Simulation summary

Q: What does HSE06 give for rhombohedral B1 Br1 Eu2 N2 in R3̄m?
A: The free path beyond which half of the heat is carried at 300 K by the Boltzmann equation in HSE06 is 20.7 nm and the share of the heat-carrying phonons' scattering that is by four-phonon collisions at 300 K by the Boltzmann equation in HSE06 is 26.6 %.

Q: What does HSE06 give for monoclinic C2 Co3 O10 Se2 in C2/m?
A: The free path beyond which half of the heat is carried at 300 K by the Boltzmann equation in HSE06 is 20.2 nm and the share of the heat-carrying phonons' scattering that is by four-phonon collisions at 300 K by the Boltzmann equation in HSE06 is 20.6 %.